Simulation summary

PdRh4La2Ge3 [P-4m2, tetragonal] was studied in DFT (r2SCAN), where its product of resistivity and electron mean free path along the least favourable axis equals 44.7 ×10⁻¹⁶ Ω m².
Within DFT (r2SCAN), Ti3Pd4Zn2 [C2/m] is found to have a product of resistivity and electron mean free path along the least favourable axis of 28.6 ×10⁻¹⁶ Ω m².
Within DFT (r2SCAN), Sr2AuGa5 [Cmcm] is found to have a product of resistivity and electron mean free path along the least favourable axis of 38.6 ×10⁻¹⁶ Ω m².
Within DFT (r2SCAN), AuLa2Si [P21/m, monoclinic] is found to have a product of resistivity and electron mean free path along the least favourable axis of 25.2 ×10⁻¹⁶ Ω m².
AlAu5Sc4 [P4/mmm, tetragonal] was studied in DFT (r2SCAN), where its product of resistivity and electron mean free path along the least favourable axis equals 15.4 ×10⁻¹⁶ Ω m².
Within DFT (r2SCAN), InY2N [P63/mmc, hexagonal] is found to have a product of resistivity and electron mean free path along the least favourable axis of 49.7 ×10⁻¹⁶ Ω m².
Within DFT (r2SCAN), ZnCoLa [C2/m, monoclinic] is found to have a product of resistivity and electron mean free path along the least favourable axis of 45.6 ×10⁻¹⁶ Ω m².
Within r2SCAN+rVV10, La4GeSbS2 [P2/m, monoclinic] is found to have a product of resistivity and electron mean free path along the least favourable axis of 32.2 ×10⁻¹⁶ Ω m².
Within DFT (r2SCAN), PuB2C [R-3m, rhombohedral] is found to have a product of resistivity and electron mean free path along the least favourable axis of 58.0 ×10⁻¹⁶ Ω m² and a spin polarization of the current of -51 %.
Within DFT (r2SCAN), Sn5Ca [P6/mmm, hexagonal] is found to have a product of resistivity and electron mean free path along the least favourable axis of 17.8 ×10⁻¹⁶ Ω m².
Within DFT (r2SCAN), Cu8Ge2Si [Immm] is found to have a product of resistivity and electron mean free path along the least favourable axis of 15.6 ×10⁻¹⁶ Ω m².
Within DFT (r2SCAN), Al3RhNb2 [P63/mmc, hexagonal] is found to have a product of resistivity and electron mean free path along the least favourable axis of 19.5 ×10⁻¹⁶ Ω m².
Within DFT (r2SCAN), Pd6GeSi2 [P-62m, hexagonal] is found to have a product of resistivity and electron mean free path along the least favourable axis of 21.8 ×10⁻¹⁶ Ω m².
Within DFT (r2SCAN), AlInAu2Pd2Ti2 [P-4m2, tetragonal] is found to have a product of resistivity and electron mean free path along the least favourable axis of 18.8 ×10⁻¹⁶ Ω m² and a spin polarization of the current of -9 %.
Within DFT (r2SCAN), ScMnZn11 [C2/m] is found to have a product of resistivity and electron mean free path along the least favourable axis of 28.9 ×10⁻¹⁶ Ω m².
Within DFT (r2SCAN), MgLaSiH [P4/nmm, tetragonal] is found to have a product of resistivity and electron mean free path along the least favourable axis of 477 ×10⁻¹⁶ Ω m².